Computed values

compound  space group  case  method  remark  result
HfTaGe  P4/nmm, no. 129  -  MGGAC  -  mean density of states in a window of roughly ±0.2 eV centred on E_F 0.359 states/eV per atom
CoGa2  Fddd  (010) surface, 6.5 Å film  DFT (PBEsol)  -  mean density of states in a window of roughly ±0.2 eV centred on E_F 0.810 states/eV per atom
PrAgPb(10-10) surface  P6_3mc, no. 186  8.4 Å film  DFT (PBEsol)  not the ground state  mean density of states in a window of roughly ±0.2 eV centred on E_F 3.005 states/eV per atom; spin polarisation of the electronic states near the Fermi level 72.58 %; maximum site-projected spin moment 2.255 Bohr magnetons
BaAu2Sn(10-10) surface  R-3m, no. 166  8.2 Å film  r2SCAN+SOC  -  mean density of states in a window of roughly ±0.2 eV centred on E_F 0.340 states/eV per atom